Calculated properties

At the PET-OMat-S (machine-learned potential) level, LuScRh2Te2 (lutetium scandium rhodium telluride) [P-4m2] shows a K0 of 110 GPa.
According to GGA-PBEsol, intermetallic Ni4Mn3Fe [I4/mmm] has a K0 of 133 GPa.
At the LDA level, intermetallic LiAl2 [Fm-3m] shows a K0 of 50 GPa.
According to r²SCAN, MnRu2In3 [P4/mmm] has a K0 of 133 GPa.
At the MACE-MPA-0 (machine-learned potential) level, Cd2Zn2SeTe3 [P-4m2] shows a K0 of 42 GPa.
At the SevenNet-0 (machine-learned potential) level, Lu5CSe4 [I4/m] shows a K0 of 72 GPa.
At the r²SCAN level, LaSi3 (lanthanum silicide) [Pm-3m] shows a K0 of 75 GPa.
At the SevenNet-l3i5 (machine-learned potential) level, TiCo3Pd5 [Imm2] shows a K0 of 185 GPa.